With DFT (LDA), we obtain for YScIn₂N₄ (P4/mmm, No. 123) a density of states within about 0.2 eV of the Fermi level of 0.014 states/eV per atom.
With DFT-PBE, we obtain for Ti₃VSi₄ (Pmmm, No. 47) (+3% biaxial strain in the (010) plane) a volume of 14.4 Å³ per atom.
Calculations on WNb3 (P4/mmm) (+0.8% biaxial strain in the (100) plane) with DFT-PBEsol yield a lowest optical phonon at the zone centre (negative if imaginary) of 147.5 cm⁻¹.
With DFT-PBEsol, we obtain for Pb2ZrTiO6 (Pmm2) (-0.5% biaxial strain in the (100) plane) a lattice constant a of 4.019 Å, a lattice constant b of 7.895 Å, a lattice constant c of 4.243 Å, a density of 8.012 g/cm³, a mean distance to the nearest neighbour of 2.031 Å and a shortest distance from O to its first shell of neighbours of 1.767 Å.